DFT results

r²SCAN gives SrYMgIn (space group P4mm) a ρ × λ (worst axis) of 60.9 ×10⁻¹⁶ Ω m² and a degree of spin polarization of the current of -1 %.

r2SCAN+rVV10 gives CrO3 (space group Amm2) an electron effective mass m* of 1.80 m₀.

r²SCAN gives Zr4GeP (space group P4/mcc) a real dielectric function ε1(633 nm) of 0.75 and an imaginary relative permittivity (2nk) at 633 nm of 20.

r²SCAN gives Tm2Te4O11 (space group C2/c) a mean Tm Bader volume of 11.8 Å^3, a mean Te Bader volume of 17.2 Å^3 and a mean O Bader volume of 13.4 Å^3.

r²SCAN predicts that HfMnSb (space group Pnma) has an average on-site plus induced spin moment μs per Mn of 3.01 μB.

r2SCAN+U+rVV10 gives TlHgV2Br8 (space group P1) a m*_DOS (electrons) of 2.0 m₀, an electron effective density of states (Nc) at 300 K of 6.9e+19 per cm³, an energy distance to the next-lowest conduction band with the same spin orientation of 0.87 eV, an opposite-spin CB edge relative to the overall CB minimum of 1.88 eV, a hole effective mass of 1.9 m₀ and a DOS effective mass m*_DOS (holes) of 2.0 m₀.

r²SCAN gives Y3Cu7Al2 (space group R-3m) a mean Y Bader volume of 15.7 Å^3, a mean Cu Bader volume of 17.9 Å^3 and a mean Al Bader volume of 10.6 Å^3.

r²SCAN gives Sc6CoBi2 (space group P-62m) a Sc 3d partial density of states at the Fermi level per eV per Sc atom of 0.72, a Co 3d partial density of states at the Fermi level per eV per Co atom of 0.28, a Bi 6s partial density of states at the Fermi level per eV per Bi atom of 0.007 and a Bi 6p partial density of states at the Fermi level per eV per Bi atom of 0.065.